AgLiC₂ (P6̄m2, No. 187), -1.5% biaxial strain in the (0001) plane by MN15-L → hole effective mass (harmonic mean over directions) 1.266 m_0
O3-sodium cobalt oxide by DFT-LDA → electron effective mass 1.04 m_0
Fe₉Y₂La (R3̄m, No. 166) by SOGGA (remark: doubtful: it includes the strain energy of another functional's geometry) → ΔEf 0.01 eV per atom
SrCaY4O8 (F-43m), -0.8% biaxial strain in the (001) plane by GGA-PBEsol → E_strain 0.917 meV atom⁻¹, mean in-plane stress σ∥ (positive = tensile) -1.088 GPa
Ga₂CuMg₆ (P6̄2m, No. 189) by GGA-PBEsol (remark: without LO-TO splitting) → top zone-centre optical mode 261 cm⁻¹
SrZrO₃ (strontium zirconate) (Cmcm, No. 63) by HSE06 hybrid DFT → calculated band gap 5.08 eV
GaZr₄B (P4/mcc, No. 124) by DFT-LDA → volume 17.4 Å³/atom
Ti3Ir2NiZn2Si (Amm2) by r2SCAN meta-GGA → density of states within about 0.2 eV of the Fermi energy 0.500 states/eV per atom